crystal & space group & case & method & remark & unpaired electrons (charge +1) \\
\hline
CuY3O6 & P-1 & point defect Cu_i & r2SCAN with HSE06 band edges & further charges may be stable & 2 \\